First-principles data

1. zinc-blende CdS in F-43m, S on Cd's site, in the growth that favours it most: r2SCAN with HSE06 band edges (remark: further charges may be stable) defect formation energy with E_F halfway between the VBM and CBM 2.17 eV
2. tetragonal LaPS4 in I4_1/acd, Y substituting for La (Y_La), 8a position (0, 0.25, 0.38), optimal growth conditions for forming this defect: r2SCAN+rVV10 with HSE06 band edges defect formation energy with E_F halfway between the VBM and CBM 0.04 eV
3. orthorhombic Au2BaP4 in Fddd, missing Au atom (v_Au), Δμ at the growth limit of lowest defect ΔH_f: r2SCAN with HSE06 band edges defect formation energy with E_F halfway between the VBM and CBM 0.77 eV
4. monoclinic ordered Mg0.125Zn0.875O in Cm, Zn-on-Mg antisite (Zn_Mg), Δμ at the growth limit of lowest defect ΔH_f: r2SCAN with HSE06 band edges defect formation energy with E_F halfway between the VBM and CBM -0.10 eV
5. monoclinic ScYSe3 in C2/m, Zr substituting for Sc (Zr_Sc), 2a position (0, 0, 0), optimal growth conditions for forming this defect: r2SCAN+rVV10 with HSE06 band edges defect formation energy with E_F halfway between the VBM and CBM -0.29 eV
6. open-framework Si (Si24), interstitial H atom (H_i), Δμ at the growth limit of lowest defect ΔH_f: r2SCAN with HSE06 band edges defect formation energy with E_F halfway between the VBM and CBM 1.90 eV
7. zinc-blende InP in F-43m, interstitial Si, in the growth that favours it most: r2SCAN+rVV10 with HSE06 band edges defect formation energy with E_F halfway between the VBM and CBM 2.91 eV
8. tetragonal ordered ZnGe0.5Si0.5P2 in I-4, missing Ge atom (v_Ge), Δμ at the growth limit of lowest defect ΔH_f: r2SCAN with HSE06 band edges (remark: further charges may be stable) defect formation energy with E_F halfway between the VBM and CBM 2.57 eV
9. skutterudite Co2Ge3Te3, N substituting for Te (N_Te), Wyckoff position 18f (0.05, 0.6, 0.6), at the chemical potential limit most favorable to the defect: r2SCAN with HSE06 band edges (remark: further charges may be stable) defect formation energy with E_F halfway between the VBM and CBM 4.17 eV
10. wolframite-type TaGaO4 in P2/c, missing Ta atom (v_Ta), Δμ at the growth limit of lowest defect ΔH_f: r2SCAN with HSE06 band edges (remark: further charges may be stable) defect formation energy with E_F halfway between the VBM and CBM 6.65 eV
11. hexagonal CdSe in P6_3mc, N substituting for Se (N_Se), 2b site (1/3, 2/3, 0.44), under the growth conditions most favorable for the defect: r2SCAN+rVV10 with HSE06 band edges defect formation energy with E_F halfway between the VBM and CBM 2.97 eV
12. half-Heusler SnNiZr in F-43m, Sb substituting for Sn (Sb_Sn), Δμ at the growth limit of lowest defect ΔH_f: r2SCAN with HSE06 band edges (remark: further charges may be stable; Its formation energy is below zero at every Fermi level, so either the crystal takes up this defect in bulk, or a competing phase that would limit it isn't listed) defect formation energy with E_F halfway between the VBM and CBM -0.74 eV
13. orthorhombic KSnO5P in Pna2_1, N substituting for O (N_O), 4a position (0.01, 0.49, 0.42), optimal growth conditions for forming this defect: r2SCAN with HSE06 band edges defect formation energy with E_F halfway between the VBM and CBM 2.96 eV
14. monoclinic ordered CuAlTe1.5S0.5 in C2, Mg substituting for Al (Mg_Al), Δμ at the growth limit of lowest defect ΔH_f: r2SCAN+rVV10 with HSE06 band edges defect formation energy with E_F halfway between the VBM and CBM 0.26 eV
15. rhombohedral GeSb2Se4 in R-3m, missing Se atom (v_Se), growth environment most conducive to this defect, lattice site 6c (0, 0, 0.13): r2SCAN+rVV10 with HSE06 band edges (remark: further charges may be stable) defect formation energy with E_F halfway between the VBM and CBM 0.64 eV
16. orthorhombic AgTmSe2 in P2_12_12_1, As substituting for Se (As_Se), 4a position (0.23, 0.58, 0.73), optimal growth conditions for forming this defect: r2SCAN with HSE06 band edges defect formation energy with E_F halfway between the VBM and CBM 1.20 eV